Computed values

Formula	Space group	System	experimental value	Theory	Remark	Result
HfWO₅	Pm, monoclinic	(100)-plane biaxial strain: +1%	-	PET-OMat-S (machine-learned potential)	-	strain-induced change in total energy 2.044 meV atom⁻¹; mean in-plane normal stress in the tension-positive convention 2.298 GPa
Mn₃Ga	P2₁/m, monoclinic	(010)-plane biaxial strain: +0.5%	unstrained Mn3Ga (D0_22, I4/mmm): saturation moment per atom = 0.1 μB	PBE	doubtful: the run may have ended in a false, metastable or unconverged electronic or spin state	magnetization M 0.0 Bohr magnetons per atom
FePtNi₂	Pmma, orthorhombic	-	-	PBE	doubtful: it includes the strain energy of another functional's geometry	enthalpy of formation -0.1 eV per atom
GeSi2	P3m1	-	-	GFN1-xTB (tight binding)	-	modulus of rigidity (Hill average) 42.07 GPa; modulus of elasticity (Hill average) 107.4 GPa; C11 142.6 GPa; C12 52.53 GPa; C13 45.31 GPa; C33 149.6 GPa
YIn₂AlO₆	R3, rhombohedral	-	-	r²SCAN	-	enthalpy of formation -2.6 eV per atom
MgP₂SnS₆	-	nanosheet, ε_biax = +1.6% in plane	-	LDA	-	hole eff. mass (directional harmonic avg.) 0.746 mₑ; strain-induced change in total energy 3.618 meV atom⁻¹; mean in-plane stress (σxx + σyy)/2 (negative in compression) 1.111 N/m
TaSiC₂	P3m1, trigonal	-	-	PBEsol	-	average volume per atom 12 Å³ per atom
ordered ZnS₀.₅Se₀.₅	P3m1, trigonal	-	-	PBEsol	-	enthalpy of formation -0.7 eV per atom
TiWCP	P6̄m2, hexagonal	ε_[0001] = -0.5%, uniaxial	-	PBE	-	cell length a 3.194 Å; c 11.37 Å; density 9.085 g cm⁻³; nearest-neighbor distance averaged over all atoms 2.250 Å; minimum first-shell distance around C 2.158 Å; maximum first-shell bond length around carbon 2.169 Å
sodium metasilicate	Cmc2₁, orthorhombic	(010)-plane biaxial strain: -2.4%	-	PBEsol+D3	doubtful	hole eff. mass (directional harmonic avg.) 3.123 mₑ
Sr6N2BiAs	Fm-3m	-	-	PBE	-	enthalpy of formation -0.9 eV per atom
Sc₂InAl₃Cd₃O₁₂	Cm, monoclinic	-	-	r²SCAN	-	Cd-site bond length averaged over the 4 nearest neighbours 2.161 Å
Ti₃Ta₃Ru₄Cu₂	P3̄m1, trigonal	(0001)-plane biaxial strain: +1.2%	-	PBE	-	strain-induced change in total energy 4.437 meV atom⁻¹; mean in-plane normal stress in the tension-positive convention 3.793 GPa
wurtzite boron phosphide	-	-	BP (cubic, F-43m): formation enthalpy = -29 kcal/mol (295 K, from violet phosphorus)	WC	-	enthalpy of formation -0.4 eV per atom
Pt3Pd5Ge8	Pm	+1% biaxial strain in the (100) plane	-	PBE	-	average volume per atom 17 Å³ per atom
cubic perovskite SrNbO₃	Pm3̄m, cubic	at the lattice parameters of BaNbO₃	-	LDA	-	calculated energy band gap 0.0 eV